Computed values

crystal, symmetry, case, functional, remark, result
trigonal Ni2CuIn2(11-20), P3m1, 8.4 Å film, SevenNet-0 (machine-learned potential), -, surface formation energy 0.9 J/m^2
tetragonal AgCu15Al4, P4/mmm, "Ge dopant on an Al site (site 2 of 2), 25% Ge", HSE06, -, density of states within about 0.4 eV of the Fermi energy 0.230 states/eV per atom
ZrSnSSe3, Pm, "sheet, 1 layer", HSE06+D3, -, calculated band gap E_g 1.4 eV
tetragonal Cu2CdSnTe4, I-42m, "Na dopant on a Cu site, 1 in 8", r²SCAN, -, substitution energy -1.1 eV
orthorhombic TaIrSi(110), Pnma, 8.1 Å film, LDA, -, density of states within about 0.2 eV of the Fermi energy 0.646 states/eV per atom
orthorhombic Ga3NAsSb(010), Imm2, 5.9 Å film, LDA, doubtful: it includes the strain energy of another functional's geometry, surface formation energy 0.6 J/m^2
monoclinic Co5Pt2, C2/m, -, GGA-PBEsol, -, cell length a 8.121 Å; unit-cell edge length b 3.602 Å; cell length c 5.761 Å; crystal density 13.64 g cm⁻³; avg. NN distance r_NN 2.524 Å; angle β between the conventional lattice vectors a and c 98.47 °
tetragonal IrNiSn4, P4/mmm, -, MACE-MPA-0 (machine-learned potential), without LO-TO splitting, ω_max(Γ) 167 cm^-1